{"compound": "HfZrS4", "space_group": "P21/m", "system": "(010) surface, 7.5 Å film", "method": "PBEsol", "VBM depth below vacuum [eV]": 5.6}
{"compound": "2H-tungsten telluride", "system": "2D slab, thickness of 3 layers", "method": "rev-vdW-DF2", "VBM depth below vacuum [eV]": 4.8}
{"compound": "titania", "space_group": "Pnma", "system": "(010) face, 5.6 Å slab", "lab value": "TiO2 (anatase, I41/amd): ionisation energy = 7.3 eV (valence band maximum relative to vacuum)", "method": "PBE", "VBM depth below vacuum [eV]": 7.9}
{"compound": "Hf3S7SeZr", "system": "2D slab", "method": "PBE", "VBM depth below vacuum [eV]": 6.2}